Computed values

Compound  Symmetry  Method  Remark  Formation energy referenced to the P4/mmm phases of Fe2CuAl3 and Fe2CuGa3 [meV per atom]
Fe4Cu2Al3Ga3  I4/mmm  r2SCAN  doubtful: it includes the strain energy of another functional's geometry  1.436